Simulation summary

amorphous In2O3 capped with amorphous HfO2, In atom (bonded to 5 O at 2.07 to 2.18 Å; 2.6 Å from the defect's centre; 2.4 Å into the amorphous In2O3 from the interface) at an O vacancy (charge +2; at the interface) in a stack; r²SCAN ΔSCF on HSE06 geometries (remark: atoms' shifts narrowly missed their lab check; one small model of the interface; includes a wider rearrangement of the stack); core-level In 3d binding-energy shift (relative to the same atom without the defect) 0.40 eV
amorphous 10:1:1 indium-gallium-zinc oxide, In atom (with a share of the trapped electrons; neighbours O at 2.15, 2.16, 2.17 and 2.39 Å; nearest metal In at 2.96 Å; 2.18 Å from the defect) at an O vacancy holding one H (charge -1; as H on metal; the missing O was bonded to 3 In; nearest metals In at 1.8 Å, In at 2.2 Å, In at 2.2 Å, In at 2.9 Å and In at 3.6 Å); HSE06 ΔSCF on r²SCAN geometries (remark: not checked against measurements; a learned potential made the glass; it may ionize in a larger cell; metals trap two of the electrons, and in HSE06 such forms are almost never as stable as charge +1; without the cell's charged background, about 0.2 eV higher per unit of positive charge); core-level In 3d binding-energy shift (relative to its element's mean in the defect-free film) -0.62 eV
amorphous In-Zn mixed oxide with a molar In-to-Zn ratio of 5:1, In atom (with a share of the trapped electrons; neighbours O at 2.11, 2.14, 2.19 and 2.27 Å; nearest metal In at 2.87 Å; 4.05 Å from the defect) at interstitial H (charge -1; as a hydroxyl; nearest metals Zn at 2.5 Å, Zn at 2.6 Å, In at 2.7 Å, In at 2.7 Å and In at 2.8 Å); r²SCAN ΔSCF (remark: not checked against measurements; a learned potential made the glass; it may ionize in a larger cell; metals trap two of the electrons, and in HSE06 such forms are almost never as stable as charge +1; without the cell's charged background, about 0.2 eV higher per unit of positive charge); core-level In 3d binding-energy shift (relative to its element's mean in the defect-free film) -0.47 eV
amorphous 2:1:2 indium-gallium-zinc oxide, In atom (neighbours O at 2.02, 2.11, 2.14 and 2.23 Å; nearest metal Ga at 2.95 Å; 2.4 Å from the defect) at an O vacancy (charge +2; the missing O was bonded to 2 In and 1 Ga; nearest metals Ga at 2.0 Å, In at 2.4 Å, In at 2.4 Å, Zn at 3.1 Å and Ga at 3.3 Å); LAK ΔSCF on r²SCAN geometries (remark: not checked against measurements; a learned potential made the glass; without the cell's charged background, about 0.2 eV higher per unit of positive charge); core-level In 3d binding-energy shift (relative to its element's mean in the defect-free film) 1.01 eV
amorphous In-Ga mixed oxide with a molar In-to-Ga ratio of 2:1, In atom (neighbours O at 2.05, 2.11, 2.18, 2.20, 2.26 and 2.58 Å; nearest metal Ga at 3.11 Å; 2.55 Å from the defect) at interstitial H (charge +1; as a hydroxyl; nearest metals In at 2.5 Å, In at 2.6 Å, Ga at 2.6 Å, In at 3.0 Å and In at 3.3 Å); HSE06 ΔSCF on r²SCAN geometries (remark: not checked against measurements; a learned potential made the glass; without the cell's charged background, about 0.2 eV higher per unit of positive charge); core-level In 3d binding-energy shift (relative to its element's mean in the defect-free film) 0.23 eV
amorphous In-Ga-Zn oxide (In:Ga:Zn = 5:1:6), In atom (with a share of the trapped electrons; neighbours O at 2.10, 2.10 and 2.19 Å; nearest metal In at 3.02 Å; 1.81 Å from the defect) at an O vacancy (charge 0; the missing O was bonded to 2 In and 2 Zn; nearest metals In at 1.8 Å, In at 1.9 Å, Zn at 2.0 Å, Zn at 2.6 Å and Ga at 3.7 Å); LAK ΔSCF on r²SCAN geometries (remark: not checked against measurements; a learned potential made the glass); core-level In 3d binding-energy shift (relative to its element's mean in the defect-free film) -0.79 eV
amorphous In-Ga-Zn oxide (In:Ga:Zn = 5:1:3), In atom (neighbours O at 2.10, 2.13, 2.13, 2.18, 2.27 and 2.31 Å; nearest metal Zn at 3.13 Å), defect-free, quenched sample 5; HSE06 ΔSCF on r²SCAN geometries (remark: not checked against measurements; a learned potential made the glass); core-level In 3d binding-energy shift (relative to its element's mean in the defect-free film) -0.39 eV
amorphous In-Ga oxide (In:Ga = 3:1), In atom (with a share of the trapped electrons; neighbours O at 2.11, 2.15, 2.15 and 2.21 Å; nearest metal In at 2.86 Å; 3.98 Å from the defect) at interstitial H (charge -1; as a hydroxyl; nearest metals In at 2.5 Å, In at 2.6 Å, In at 2.8 Å, In at 3.0 Å and In at 3.3 Å); LAK ΔSCF on r²SCAN geometries (remark: not checked against measurements; a learned potential made the glass; it may ionize in a larger cell; metals trap two of the electrons, and in HSE06 such forms are almost never as stable as charge +1; without the cell's charged background, about 0.2 eV higher per unit of positive charge); core-level In 3d binding-energy shift (relative to its element's mean in the defect-free film) -0.30 eV
amorphous In-Ga mixed oxide with a molar In-to-Ga ratio of 1:1, metal with a share of the trapped electrons at an O vacancy (charge 0); HSE06 ΔSCF on r²SCAN geometries (remark: not checked against measurements; a learned potential made the glass; some sites may ionize in a larger cell; some sites aren't minima in HSE06; some sites include a lasting rearrangement of the glass); core-level In 3d binding-energy shift (relative to its element's mean in the defect-free film, mean over 31 sites where that is In) -0.36 eV; core-level In 3d binding-energy shift (relative to its element's mean in the defect-free film, lowest of 31 sites where that is In) -0.96 eV; core-level In 3d binding-energy shift (relative to its element's mean in the defect-free film, highest of 31 sites where that is In) 0.18 eV; scatter (1σ) of the core-level In 3d binding-energy shift (over 31 sites where that is In) 0.29 eV; core-level In 3d binding-energy shift (relative to its element's mean in the defect-free film, mean over the 4 sites where it's bonded to 3 O) -0.19 eV; core-level In 3d binding-energy shift (relative to its element's mean in the defect-free film, mean over the 20 sites where it's bonded to 4 O) -0.34 eV
amorphous In-Zn oxide (In:Zn = 2:1), In atom (neighbours O at 2.08, 2.11, 2.14, 2.29, 2.38 and 2.53 Å; nearest metal In at 3.15 Å; 2.24 Å from the defect) at an O vacancy (charge +2; the missing O was bonded to 3 In; nearest metals In at 2.0 Å, In at 2.0 Å, In at 2.2 Å, In at 3.4 Å and In at 3.4 Å); LAK ΔSCF on r²SCAN geometries (remark: not checked against measurements; a learned potential made the glass; without the cell's charged background, about 0.2 eV higher per unit of positive charge); core-level In 3d binding-energy shift (relative to its element's mean in the defect-free film) -0.12 eV
amorphous 1:1:4 indium-gallium-zinc oxide, In atom (with a share of the trapped electrons; neighbours O at 2.18, 2.22, 2.37 and 2.41 Å; nearest metal Zn at 2.70 Å; 1.45 Å from the defect) at an O vacancy with one H 3.0 Å away (charge -1; as H on metal; the missing O was bonded to 1 In and 2 Zn; the metals nearest to the vacant site are In at 1.5 Å, Zn at 1.7 Å, Zn at 2.6 Å, Ga at 3.1 Å and Zn at 3.1 Å); HSE06 ΔSCF on r²SCAN geometries (remark: not checked against measurements; a learned potential made the glass; metals trap two of the electrons, and in HSE06 such forms are almost never as stable as charge +1; without the cell's charged background, about 0.2 eV higher per unit of positive charge); core-level In 3d binding-energy shift (relative to its element's mean in the defect-free film) -0.26 eV
amorphous 3:1:1 indium-gallium-zinc oxide, In atom (with a share of the trapped electrons; neighbours O at 2.09, 2.10 and 2.11 Å; nearest metal In at 2.74 Å; 1.82 Å from the defect) at an O vacancy (charge 0; the missing O was bonded to 3 In and 1 Zn; nearest metals In at 1.8 Å, In at 2.1 Å, Zn at 2.4 Å, In at 2.4 Å and Ga at 2.9 Å); r²SCAN ΔSCF (remark: not checked against measurements; a learned potential made the glass); core-level In 3d binding-energy shift (relative to its element's mean in the defect-free film) -0.06 eV
amorphous 2:3:1 indium-gallium-zinc oxide, In atom (neighbours O at 2.00, 2.11, 2.13, 2.30 and 2.36 Å; nearest metal Ga at 3.03 Å; 2.39 Å from the defect) at an O vacancy (charge +2; the missing O was bonded to 2 In and 2 Ga; nearest metals Ga at 2.2 Å, In at 2.4 Å, In at 2.5 Å, Ga at 3.0 Å and Ga at 3.3 Å); LAK ΔSCF on r²SCAN geometries (remark: not checked against measurements; a learned potential made the glass; without the cell's charged background, about 0.2 eV higher per unit of positive charge); core-level In 3d binding-energy shift (relative to its element's mean in the defect-free film) 0.81 eV
amorphous In2O3, nearest metal to an H on metal at interstitial H (charge -1); LAK ΔSCF on r²SCAN geometries (remark: not checked against measurements; a learned potential made the glass; without the cell's charged background, about 0.2 eV higher per unit of positive charge; some sites aren't minima in HSE06; some sites include a lasting rearrangement of the glass; most sites probably have a lower form); core-level In 3d binding-energy shift (relative to its element's mean in the defect-free film, mean over 28 sites where that is In) -0.16 eV; core-level In 3d binding-energy shift (relative to its element's mean in the defect-free film, lowest of 28 sites where that is In) -0.57 eV; core-level In 3d binding-energy shift (relative to its element's mean in the defect-free film, highest of 28 sites where that is In) 0.28 eV; core-level In 3d binding-energy shift (relative to its element's mean in the defect-free film, mean over the 8 sites where it's bonded to 4 O and 1 H) -0.12 eV; core-level In 3d binding-energy shift (relative to its element's mean in the defect-free film, mean over the 16 sites where it's bonded to 5 O and 1 H) -0.23 eV; core-level In 3d binding-energy shift (relative to its element's mean in the defect-free film, mean over the 3 sites where it's bonded to 6 O and 1 H) 0.04 eV
amorphous 3:2:1 indium-gallium-zinc oxide, In atom (with a share of the trapped electrons; neighbours O at 2.08, 2.28, 2.34 and 2.40 Å; nearest metal Ga at 2.79 Å; 4.92 Å from the defect) at interstitial H (charge -1; as a hydroxyl; nearest metals Ga at 2.3 Å, Ga at 2.6 Å, Zn at 2.6 Å, Ga at 2.7 Å and In at 2.9 Å); r²SCAN ΔSCF (remark: not checked against measurements; a learned potential made the glass; it may ionize in a larger cell; metals trap two of the electrons, and in HSE06 such forms are almost never as stable as charge +1; without the cell's charged background, about 0.2 eV higher per unit of positive charge); core-level In 3d binding-energy shift (relative to its element's mean in the defect-free film) -0.41 eV
CuAu-I ordered InGaAs2 [P-4m2], Be on Ga's site next to a vacancy of As, In and Ga in alternate (001) planes (the real alloy is mostly random), charge +2, atom: In with 3 As at 2.57 to 2.58 Å, 3.1 Å from the defect; r²SCAN ΔSCF (remark: such values missed their lab check, which had only other elements; one k-point can split like atoms by about 0.3 eV; less sure, as charge may have moved towards the hole); core-level In 3d binding-energy shift (relative to the perfect crystal) 0.97 eV; final-state (screening) part of the In 3d shift (relative to the perfect crystal) -0.02 eV
zinc-blende InP [F-43m], Re on In's site, charge 0, atom: In with 4 P at 2.56 to 2.61 Å, 4.1 Å from the defect; PBEsol ΔSCF on r²SCAN geometries (remark: such values missed their lab check, which had only other elements; one k-point can split like atoms by about 0.3 eV); core-level In 3d binding-energy shift (relative to the perfect crystal) -0.14 eV
amorphous Al2O3 on amorphous InGaZn4O7, In atom (bonded to 6 O at 2.04 to 2.25 Å; 2.6 Å from the defect's centre; 2.0 Å into the amorphous InGaZn4O7 from the interface) at interstitial H (charge +1; 2.1 Å into the amorphous InGaZn4O7 from the interface) in a stack; HSE06 ΔSCF (remark: atoms' shifts narrowly missed their lab check; one small model of the interface); core-level In 3d binding-energy shift (relative to the same atom without the defect) 0.50 eV
amorphous In-Ga mixed oxide with a molar In-to-Ga ratio of 1:2, In atom (neighbours O at 2.12, 2.12, 2.15, 2.20, 2.23 and 2.38 Å; nearest metal Ga at 3.07 Å; 2.59 Å from the defect) at interstitial H (charge +1; as a hydroxyl; nearest metals Ga at 2.4 Å, Ga at 2.5 Å, In at 2.6 Å, Ga at 2.9 Å and In at 3.3 Å); r²SCAN ΔSCF (remark: not checked against measurements; a learned potential made the glass; includes a lasting rearrangement of the glass; without the cell's charged background, about 0.2 eV higher per unit of positive charge); core-level In 3d binding-energy shift (relative to its element's mean in the defect-free film) -0.21 eV
amorphous InGaZnO4 capped with amorphous HfO2, In atom (bonded to 5 O at 2.06 to 2.44 Å and 1 F at 2.11 Å; bonded to the added F; 1.6 Å into the amorphous InGaZnO4 from the interface) at an O vacancy with added F (charge +1; 0.9 Å into the amorphous InGaZnO4 from the interface) in a stack; r²SCAN ΔSCF on HSE06 geometries (remark: atoms' shifts narrowly missed their lab check; one small model of the interface; includes a wider rearrangement of the stack); core-level In 3d binding-energy shift (relative to the mean line inside the amorphous InGaZnO4 without the defect) 0.00 eV
amorphous In-Ga mixed oxide with a molar In-to-Ga ratio of 1:5, In atom (neighbours O at 2.14, 2.17, 2.24, 2.25 and 2.40 Å; H at 1.72 Å; nearest metal Ga at 3.11 Å; 1.72 Å from the defect) at interstitial H (charge -1; as H on metal; nearest metals In at 1.7 Å, Ga at 2.3 Å, Ga at 2.7 Å, Ga at 2.9 Å and Ga at 3.0 Å); HSE06 ΔSCF on r²SCAN geometries (remark: not checked against measurements; a learned potential made the glass; usually not the lowest form at this charge; includes a lasting rearrangement of the glass; without the cell's charged background, about 0.2 eV higher per unit of positive charge); core-level In 3d binding-energy shift (relative to its element's mean in the defect-free film) -0.64 eV
amorphous 2:1:3 indium-gallium-zinc oxide, In atom (neighbours O at 2.10, 2.12, 2.20 and 2.28 Å; H at 1.79 Å; nearest metal Ga at 3.15 Å; 1.79 Å from the defect) at an O vacancy holding one H (charge -1; as H on metal; the missing O was bonded to 2 In and 2 Zn; nearest metals Zn at 1.7 Å, In at 1.8 Å, Zn at 2.0 Å, In at 2.4 Å and In at 3.5 Å); LAK ΔSCF on r²SCAN geometries (remark: not checked against measurements; a learned potential made the glass; it may ionize in a larger cell; metals trap two of the electrons, and in HSE06 such forms are almost never as stable as charge +1; without the cell's charged background, about 0.2 eV higher per unit of positive charge); core-level In 3d binding-energy shift (relative to its element's mean in the defect-free film) -0.14 eV
amorphous InGaZnO4 capped with amorphous SiO2, In atom (bonded to 5 O at 2.00 to 2.47 Å and 1 S at 2.60 Å; bonded to the added S; 0.3 Å into the amorphous SiO2 from the interface) at an O vacancy with added S (charge 0; 0.7 Å into the amorphous InGaZnO4 from the interface) in a stack; r²SCAN ΔSCF on HSE06 geometries (remark: atoms' shifts narrowly missed their lab check; one small model of the interface; includes this model's interface dipole); core-level In 3d binding-energy shift (relative to the mean line inside the amorphous InGaZnO4 without the defect) 0.02 eV
amorphous In-Zn mixed oxide with a molar In-to-Zn ratio of 1:3, In atom (with a share of the trapped electrons; neighbours O at 2.11, 2.22 and 2.27 Å; nearest metal Zn at 2.72 Å; 1.88 Å from the defect) at an O vacancy holding one H (charge -1; as H on metal; the missing O was bonded to 3 In and 1 Zn; nearest metals Zn at 1.8 Å, In at 1.9 Å, Zn at 2.0 Å, In at 2.8 Å and In at 3.7 Å); HSE06 ΔSCF on r²SCAN geometries (remark: not checked against measurements; a learned potential made the glass; it may ionize in a larger cell; metals trap two of the electrons, and in HSE06 such forms are almost never as stable as charge +1; includes a lasting rearrangement of the glass; without the cell's charged background, about 0.2 eV higher per unit of positive charge); core-level In 3d binding-energy shift (relative to its element's mean in the defect-free film) -0.05 eV